Calculations on a (110)-oriented HfTiMoCo surface (F-43m, #216) (slab thickness = 6.6 Å) with r2SCAN meta-GGA yield a density of states within about 0.2 eV of the Fermi level of 1.155 states/eV per atom.
Calculations on V_{In}^{0} (site 2 of 5) in La2CuIn7 (P4mm, #99) (30-atom supercell) with optB88-vdW yield a density of states within about 0.4 eV of the Fermi level of 0.433 states/eV per atom.